Ti substituting for Sc in Sc4Ir7Ge6 in Im-3m (1 in 8) was studied in r2SCAN+SOC, where its density of electronic states g(E) within roughly 0.4 eV on either side of the Fermi level equals 0.413 states/eV per atom.